Computed values

Calculations on V_O near the a-Al2O3/a-SiO2 interface (0.6 Å into the amorphous Al2O3 from interface 1, at a site bonded to 1 Al + 1 Si) with DFT (r2SCAN) (remark: one site in one model; shallow levels aren't counted; a lower structure may be missing) yield a lowest-formation-energy charge state with the Fermi level at the valence band edge of amorphous Al2O3 of 2 e and a q at E_F = E_CBM of amorphous Al2O3 of 0.00 e.
Calculations on a free-standing 4.04 nm thick (110) film of cubic W (space group Im-3m) (18 atomic layers, 300 K, current along [1-1-1]) with PBEsol on rescaled r²SCAN geometries (remark: not checked against measurements) yield a Sharvin conductance per unit width with E_F shifted by -0.2 eV of 47.8 G₀/nm, a Sharvin conductance per unit width with E_F shifted by -0.1 eV of 48.0 G₀/nm, a Sharvin conductance per unit width with E_F shifted by +0.1 eV of 55.6 G₀/nm and a Sharvin conductance per unit width with E_F shifted by +0.2 eV of 60.9 G₀/nm.
With DD-PBE0 on r²SCAN geometries, we obtain for an interstitial Cu in organosilicate glass (SiCOH) where methyl groups number one-third of the Si atoms (charge 0, mean over cells) (remark: not checked against measurements; the glass is a bond-switching model) a migration energy barrier to a distance of 10 Å, referenced to the lowest site of 0.51 eV.
Calculations on the gas-phase reaction Rh(MeCp)(CO)2 → Rh(MeCp)(CO) + CO with a collision-limit estimate on CCSD(T)//PBE0-D3(BJ) (remark: not checked against measurements; a ground state's spin is unsure) yield a log10 of the upper-bound first-order rate constant (s⁻¹) in the high-pressure limit at 200 °C of -6.5, a log10 of the upper-bound first-order rate constant (s⁻¹) in the high-pressure limit at 300 °C of -2.3 and a log10 of the upper-bound first-order rate constant (s⁻¹) in the high-pressure limit at 400 °C of 0.7.
Calculations on the adsorbed product of the step N-H* + N-Hf(NH2)3* → (N)2Hf(NH2)2* + NH3 (earlier: HfCl4 binds at N-H and loses Cl as HCl, then NH3 replaces the grafted group's Cl with NH2, releasing HCl (three times)) on AlN (10-10) face with all top aluminum sites singly occupied by NH2 and all top nitrogen sites singly occupied by hydrogen (coverage 1.08 per nm²) with r²SCAN on r²SCAN+rVV10 geometries (remark: the product may have lower forms) yield an adsorbate-induced vacuum level shift relative to the adsorbate-free surface of -0.28 eV.
Calculations on a free-standing 3.1 nm thick (111) film of Au (space group Fm-3m) (13 atomic layers, 300 K, current along [1-21]) with RPBE on rescaled r²SCAN geometries (remark: not checked against measurements) yield a Sharvin conductance per unit width with E_F shifted by -0.2 eV of 31.8 G₀/nm, a Sharvin conductance per unit width with E_F shifted by -0.1 eV of 32.1 G₀/nm, a Sharvin conductance per unit width with E_F shifted by +0.1 eV of 33.1 G₀/nm and a Sharvin conductance per unit width with E_F shifted by +0.2 eV of 33.4 G₀/nm.
With DFT (r2SCAN), we obtain for H_i–N_C in 4H-SiC (4H polytype, charge 0, Cs symmetry, local vibrational mode: the highest of 4) a H→D isotope shift of the defect's harmonic vibrational frequency of -489.3 1/cm and a H/D wavenumber ratio in the harmonic approximation on deuteration of the defect of 1.389.
With HSE06 (partly with r²SCAN force constants) + T-matrix and Boltzmann transport, we obtain for F on P's site in zinc-blende AlP (space group F-43m) (neutral, F relaxed off the site, like an interstitial beside a vacancy) (remark: the same calculation in r2SCAN missed its lab check) a lattice thermal conductivity at 300 K for a defect concentration of 1 × 10¹⁷ cm⁻³ of 105 W/(m K), a κ_ph (T = 300 K, n_def = 1 × 10¹⁸ cm⁻³) of 103 W/(m K), a lattice thermal conductivity at 300 K for a defect concentration of 1 × 10¹⁹ cm⁻³ of 85.8 W/(m K), a lattice thermal conductivity κ_L (300 K, 1e20 defects/cm³) of 43.0 W/(m K) and a κ_L at 300 K with 1 × 10²¹ defects/cm³ of 15.6 W/(m K).